DFT results

Crystal  Space group  Case  Method  Result
SnCr₂MnO₆  R3  -  DFT (r2SCAN)  lowest Γ-point phonon frequency excluding acoustic modes (imaginary reported as negative) 164.4 1/cm
ordered PbS₀.₂Se₀.₆Te₀.₂  I4mm  -  GFN1-xTB (tight binding)  lowest Γ-point phonon frequency excluding acoustic modes (imaginary reported as negative) -68.07 1/cm
MgCdHg4Te6  P3m1  +0.5% biaxial strain in the (0001) plane  DFT (r2SCAN)  lowest Γ-point phonon frequency excluding acoustic modes (imaginary reported as negative) 14.97 1/cm
LiLu2O3H  Immm  -  MACE-MPA-0 (machine-learned potential)  lowest Γ-point phonon frequency excluding acoustic modes (imaginary reported as negative) 55.83 1/cm
AuGeTe₄  C2/m  -2.4% biaxial strain in the (010) plane  DFT (PBEsol)  lowest Γ-point phonon frequency excluding acoustic modes (imaginary reported as negative) 44.90 1/cm
In₃NSb₂  P3m1  -  DFT (r2SCAN)  lowest Γ-point phonon frequency excluding acoustic modes (imaginary reported as negative) 28.29 1/cm
ZrBaN₂  P4/nmm  -  DFT (r2SCAN)  lowest Γ-point phonon frequency excluding acoustic modes (imaginary reported as negative) 77.95 1/cm; directionally averaged lattice thermal conductivity κ_L at room temperature 5.608 W/(m K); lattice thermal conductivity perpendicular to the c axis at room temperature 6.333 W/(m K); isotopically pure lattice thermal conductivity κ_pure at room temperature, averaged over x, y and z 5.640 W/(m K)
AlB4N5  I-4  -  DFT (r2SCAN)  lowest Γ-point phonon frequency excluding acoustic modes (imaginary reported as negative) 466.1 1/cm; directionally averaged lattice thermal conductivity κ_L at room temperature 170.4 W/(m K); lattice thermal conductivity perpendicular to the c axis at room temperature 170.3 W/(m K); c-axis component of the lattice thermal conductivity tensor at room temperature 170.6 W/(m K); isotopically pure lattice thermal conductivity κ_pure at room temperature, averaged over x, y and z 185.2 W/(m K)
BiIrTi₆  Pm3̄  +0.5% biaxial strain in the (001) plane  DFT (r2SCAN)  lowest Γ-point phonon frequency excluding acoustic modes (imaginary reported as negative) 94.69 1/cm
L12 InPt₃  Pm3̄m  +1.5% uniaxial strain along [111]  PET-OMAD-S (machine-learned potential)  lowest Γ-point phonon frequency excluding acoustic modes (imaginary reported as negative) 102.6 1/cm
Pd₅CaSi  P4/mmm  -  SevenNet-l3i5 (machine-learned potential)  lowest Γ-point phonon frequency excluding acoustic modes (imaginary reported as negative) 84.31 1/cm
AgMoHf₂  P4/mmm  -  MACE-MPA-0 (machine-learned potential)  lowest Γ-point phonon frequency excluding acoustic modes (imaginary reported as negative) 63.47 1/cm
1T-tantalum diselenide  -  -1.6% uniaxial strain along [11-20]  rVV10  lowest Γ-point phonon frequency excluding acoustic modes (imaginary reported as negative) 139.4 1/cm
yavapaiite-type HfBaP₂O₈  -  -0.75% uniaxial strain along [001]  DFT (r2SCAN)  lowest Γ-point phonon frequency excluding acoustic modes (imaginary reported as negative) 47.18 1/cm; average high-frequency dielectric constant 2.835; static refractive index n(0) averaged over directions 1.684
SnIrTe  P2₁/c  -3% biaxial strain in the (001) plane  DFT (PBEsol)  lowest Γ-point phonon frequency excluding acoustic modes (imaginary reported as negative) 67.67 1/cm
In₂RuZr₆  P6̄2m  -  hybrid DFT (HSE06)  lowest Γ-point phonon frequency excluding acoustic modes (imaginary reported as negative) 69.44 1/cm